YSc₂InN₄ [No. 119], uniaxial [110] strain of -3%; PBEsol; lattice constant a 4.573 Å; lattice constant c 9.315 Å; density 5.966 g/cm³; mean distance to the nearest neighbour 2.243 Å; shortest distance from Y to its first shell of neighbours 2.290 Å; longest distance from Y to its first shell of neighbours 2.408 Å
CePtIn [No. 189]; RPBE+SOC; calculated band gap 0.00 eV [observed: band gap = 0 eV (a metal, no gap)]